First-principles data

1. SiH$_2$I$_2$ adsorbate on the (101) surface of α-cristobalite SiO$_2$ bearing 2.4 Me3SiO– and 2.4 OH groups per nm², intact molecule, surface coverage 0.61 nm^-2: r2SCAN+rVV10 (remark: one of several forms of this termination) E$_{def}$,surf 0.02 eV, adsorbate distortion energy 0.00 eV, interaction term of the adsorption energy, with adsorbate and surface in their deformed geometries -0.48 eV, non-local dispersion part of the adsorption energy -0.39 eV, ΔE$_{ZPE}$ on adsorption 0.01 eV, highest normal-mode wavenumber of the adsorbate in the harmonic approximation 2253 cm⁻¹